Calculated properties

crystal, symmetry, case, method, remark, result
Cl atom adsorbed on the surface of a freestanding 1T-ZrS2 monolayer, -, -, rev-vdW-DF2, a carrier spreads over the cell; one charge is never the lowest in HSE06 (negative U); its spin or shape changed in this method; such values missed their lab check, transition level above valence band (+1/0) 0.56 eV; transition level below conduction band (+1/0) 0.58 eV; transition level relative to the vacuum level (+1/0) -6.04 eV; transition level above valence band (0/-1) 0.20 eV; transition level below conduction band (0/-1) 0.94 eV; transition level relative to the vacuum level (0/-1) -6.39 eV
a-InGaZnO4, -, "H atom (of a hydroxyl; nearest O at 0.971 and 1.97 Å; its O has Zn at 2.07 Å (which has 5 O), In at 2.30 Å (5 O)) at interstitial H (charge -1; as a hydroxyl; nearest metals Zn at 2.4 Å, Ga at 2.4 Å, Zn at 2.5 Å, In at 2.7 Å and In at 2.8 Å)", HSE06 on r²SCAN geometries, "such values missed their lab check, which had only other elements; a learned potential made the glass; metals trap two of the electrons, and in HSE06 such forms are almost never as stable as charge +1", quadrupole coupling C_Q of ²H 0.278 MHz; field-gradient asymmetry η 0.04
gaseous Ir(MeCp)2, -, name: bis(methylcyclopentadienyl)iridium, binary-encounter-Bethe (BEB) theory on Hartree-Fock orbitals with an ωB97M-V threshold, not checked against measurements; Hartree-Fock's electronic state may differ from DFT's, total electron-impact ionization cross section at 8 eV 1.07 Å²; total electron-impact ionization cross section at 10 eV 2.17 Å²; total electron-impact ionization cross section at 12 eV 4.13 Å²; total electron-impact ionization cross section at 15 eV 7.33 Å²; total electron-impact ionization cross section at 20 eV 14.1 Å²; total electron-impact ionization cross section at 30 eV 24.2 Å²
the gas-phase dissociative ionization e⁻ + SiCl3(OSiH3) → SiCl2(OSiH3)⁺ + Cl + 2 e⁻, -, -, r²SCAN-D4//ωB97X-D3(BJ), not checked against measurements, thermochemical threshold energy at 0 K 12.11 eV
gas-phase ion-pair production with cation rearrangement (e⁻ + TiH3(SH) → TiH3⁺ + SH⁻ + e⁻), -, -, PBE0-D3(BJ)//ωB97X-D3(BJ), not checked against measurements, thermochemical threshold energy at 0 K 8.05 eV
dissociation of adsorbed AlF2 into AlF* and F* on Al-terminated Al3Ta(110), -, -, rev-vdW-DF2, this method puts whole depositions too far uphill, reaction energy (each species adsorbed separately) 0.71 eV
"aqueous conversion of C6H9NO6 (singlet, protonated at amine N and carboxyl O ×2) to C6H9NO6 (singlet, closed by a hydrogen bond from an acidic OH to another of its oxygens, protonated at carboxyl O ×3)", -, "ligand, in any protonation state: nitrilotriacetate", ωB97M-V/SMD//B3LYP-D4 with 12 explicit outer waters and a learned potential's vibrations, not checked against measurements; unsure by about 10 kJ/mol; a structure keeps a stray imaginary mode, standard Gibbs energy change at 25 °C 10.0 kJ/mol
substitutional H on an O site in amorphous indium gallium oxide (In/Ga = 2/1), -, mean of the values at the individual sites, DD-PBE0, "a learned potential made the glass; not checked against measurements; leaves out levels buried in the valence band, so may be too shallow; some of its traps are shallow in r2SCAN, and may ionise in a larger cell", filled Kohn-Sham defect level relative to the conduction band minimum (charge -1) -1.38 eV
C11b WSi2 with C substituted on Si sites at the (112)[1-10] symmetric tilt grain boundary, -, area per solute atom of 0.82 nm², RPBE, not checked against measurements; the solute relaxes over 1 Å off that site, segregation energy from a substitutional site in bulk WSi2 (negative if bound) (most stable site) -2.88 eV
"anion dissociation (MoOCl⁻ → MoO + Cl⁻, gas phase)", -, -, ωB97M-V//ωB97X-D3(BJ), not checked against measurements; a ground state's spin is unsure, dissociation energy at 0 K 2.68 eV
single Rh adatom on Rh(111) with 1/4 ML of adsorbed Cl, -, -, r²SCAN+rVV10, this method missed its lab check on metal adatoms; the slab's magnetism may be an artefact; the added element's arrangement is assumed, adsorption energy from the free atom (negative if bound) -4.370 eV
one Ti atom on free-standing graphene with a four-atom hole (one C and its three neighbours) whose 6 rim atoms each carry one H, -, at the transition state for passing through, r²SCAN+rVV10, -, deformation energy of the sheet 1.02 eV
adsorbed O atom on Ru(0001) in the presence of preadsorbed ethylcyclopentadienyl (1.9 nm⁻²), -, 1.59 nm² surface supercell, optB88-vdW//rev-vdW-DF2, the same calculation in rev-vdW-DF2 missed its lab check on clean surfaces, formation energy (against H2O(g) and H2(g)) -0.61 eV
amorphous In-Ga-Zn-O (In:Ga:Zn = 2:1:1), -, "O atom (neighbours Ga at 1.96 Å (which has 5 O), In at 2.03 Å (5 O), In at 2.18 Å (5 O), In at 2.35 Å (6 O)), melt-quench model no. 1, without defects, 1 eV smearing, energy calibration from the experimental ZnO peak position", r²SCAN with a full core hole, not checked against measurements; a learned potential made the glass, peak cross-section of the O K-edge absorption (1st of 5 peaks) 0.76 Mb; peak cross-section of the O K-edge absorption (2nd of 5 peaks) 0.88 Mb; peak cross-section of the O K-edge absorption (3rd of 5 peaks) 0.85 Mb; peak cross-section of the O K-edge absorption (4th of 5 peaks) 0.72 Mb; peak cross-section of the O K-edge absorption (5th of 5 peaks) 0.47 Mb
Heusler LiAg2In, Fm-3m, -, RPBE + Boltzmann transport, the same calculation in r2SCAN missed its lab check, phonon-limited resistivity at 295 K 8.94 μΩ cm; phonon-limited resistivity at 373 K 11.4 μΩ cm; phonon-limited resistivity at 673 K 20.8 μΩ cm
an isolated pair of neutral Nb and Sn atoms, -, "lowest electronic state found, relative to the separate atoms", scalar-relativistic Hartree-Fock, not checked against measurements, interaction energy (1.4 Å apart) 51.51 eV; interaction energy (1.5 Å apart) 35.32 eV; interaction energy (1.6 Å apart) 24.36 eV; interaction energy (1.8 Å apart) 11.31 eV; interaction energy (2 Å apart) 4.855 eV; interaction energy (2.2 Å apart) 1.782 eV
"Ga,Nb-codoped polar orthorhombic ZrO2 (Pca2₁) with 3.12% Ga and 3.12% Nb on the cation sites", -, "σ = 0, Zr30GaNbO64 SQS (one configuration), homogeneous P reversal through Pbcm, O anions traversing the metal planes", r2SCAN, the same calculation in r2SCAN+rVV10 missed its lab check; real films switch at far lower fields, intrinsic coercive field from the path's steepest slope (forward) 13.2 MV/cm; intrinsic coercive field from the path's steepest slope (backward) 13.1 MV/cm
low quartz (silica), -, "vacancy-carbon pair (V_Si–C_Si), charge 0, atom: C with 4 O at 1.36 to 1.48 Å, part of the defect", r²SCAN ΔSCF, such values missed their lab check, core-level C 1s binding-energy shift (relative to C on Si's site at charge 0) -0.46 eV; initial-state part of the C 1s shift (relative to C on Si's site at charge 0) -0.24 eV; final-state (screening) part of the C 1s shift (relative to C on Si's site at charge 0) -0.22 eV
m-zirconia, -, "germanium-on-zirconium substitution, total magnetic moment 0 μB for q = 0 and 1 μB for q = -1", HSE06, "one charge is never the lowest (negative U); the host also self-traps holes; such barriers missed their lab check, and real ones can be far lower", classical capture barrier from the configuration-coordinate curves (hole capture at charge -1) 2.00 eV
non-crystalline SiC hydrogenated to 42 at.% H (cell formula Si40C44H60), -, "reaction Si-C + NH3 → Si-NH2 + H-C of one molecule with one Si-C bond, at one 1.91 Å bond picked for a low transition state and for a low product, with the attacked Si bonded to 1 H and 3 C, and the leaving C to 1 H and 3 Si at angles of 101°, 103° and 131° to the bond", rev-vdW-DF2 on r²SCAN+rVV10 geometries, "barely checked against measurements; the glass is a bond-switching model; probably about 0.2 eV too low, to judge by coupled cluster on molecules", transition-state energy (relative to the free gas and the empty glass) 1.05 eV; activation barrier (from the molecule's lowest state beside the bond) 0.90 eV
bare Ir(111) slab, -, "N atom (in C2H6N; bonded to 2 C, and to 2 Ir of the surface) of the adsorbed product of the step SiMe3* → SiMe2* + Me* (earlier: SiMe3(NMe2) dissociates at its bond to NMe2), at a coverage of 0.98/nm²", r²SCAN ΔSCF on r²SCAN+rVV10 geometries, "its lab check passed, but had no case like this; the product may have lower forms", "core-level N 1s binding energy (from the Fermi level, calibrated to one measured line) 398.66 eV"
reaction CoClBr(g) → CoBr(g) + Cl(g), -, -, PBE0-D3(BJ)//ωB97X-D3(BJ), not checked against measurements, bond dissociation energy at 0 K 4.19 eV
hydrogen interstitial defect in amorphous In-Ga-Zn oxide of metal composition In:Ga:Zn = 2:1:2, -, "realization no. 1 of the 161-atom cell, electron chemical potential at the CBM, atomic reference ½H2", HSE06, "a learned potential made the glass; the activation energy is too high, to judge by measurements", lowest formation energy plus long-range migration barrier (charge +1) 0.14 eV
TaN, P-6m2, "Si migration by the vacancy mechanism, on N's site, paired with a vacancy of N", r2SCAN, not checked against measurements; activation energies built on it missed their lab check, migration barrier (within the (001) plane) 4.67 eV; upper bound on the migration barrier (in all three dimensions) 7.49 eV; top of the highest hop in which the guest moves (above the lowest guest-vacancy pair) 3.10 eV
a free-standing (100) film of 6 cation layers cut from monoclinic (P21/c) HfO2, -, bare, LDA on r²SCAN+rVV10 geometries, not checked against measurements, surface energy (mean of both faces) 2.0 J/m2; energy relative to the bulk monoclinic (P21/c) phase 575.8 meV per cation; magnitude of the difference between its faces' vacuum levels 0.00 eV
silicon, #227, "tensile axis ∥ [210], all other σij = 0", HSE06 on r²SCAN geometries, "the same calculation in r2SCAN missed its lab check; a rough estimate, from a coarse k-mesh", ideal tensile strength (estimated at r2SCAN's peak strain) 21.9 GPa
an adlayer of Al(CH3) on Al/Rh-terminated RhAl(110), -, 1.01 nm² cell, optB88-vdW//rev-vdW-DF2, not checked against measurements; at best metastable in rev-vdW-DF2, "mean formation energy per adsorbate (9.9 per nm², against Al(s), CH4(g) and H2(g)) -0.25 eV"
SiH3 on the Si-terminated IrSi(011) surface (axes b < a < c), -, -, optB88-vdW//rev-vdW-DF2, "the same calculation in rev-vdW-DF2 missed its lab check; some starts fell apart, so it may be short-lived", formation energy (against SiH4(g) and H2(g)) -1.28 eV
"O-adsorbed Al(111) (θ = 21.8 O/nm², initially adsorbate-free surface)", -, "removal of one surface atom as Al(g), surface unit cell of 0.83 nm²", rev-vdW-DF2//r²SCAN+rVV10, "not checked against measurements; a rebuilt layer, which a real surface needn't reach; an upper bound", "removal energy (at the easiest site found, with any ligands taken from the surface) 5.16 eV"
first transition state in the aqueous cleavage of the Si-O bond of SiF3-OSO2OH (a cluster model of SiO2 in sulfuric acid) by water (helped by H3PO4), -, "3 further explicit waters, etchant at 1 mol/L, associative path; at this point: Si-O forms", ωB97M-V/SMD//B3LYP-D4, -, Si-O Wiberg bond order (bond to the leaving group) 0.71; intrinsic atomic orbital charge on the central Si 2.08 e; intrinsic atomic orbital charge on the leaving O -0.96 e; Si-O Wiberg bond order (forming bond) 0.21
"Ta/1H-MoS2 free-standing monolayer with one S2 double vacancy, both S atoms of a column removed (one Ta atom)", -, at its adsorption site, r²SCAN+rVV10, -, Bader charge of Ta 0.92 e; Hirshfeld moment of Ta 0.00 μB; net spin moment 1 μB; shortest Ta-Mo distance 2.50 Å; shortest Ta-S distance 2.63 Å
gas-phase dissociative ionization e⁻ + ZrCl4(NMe3) → ZrCl4⁺ + NMe3 + 2 e⁻, -, -, B2GP-PLYP-D3(BJ)//ωB97X-D3(BJ), not checked against measurements, thermochemical threshold energy at 0 K 12.43 eV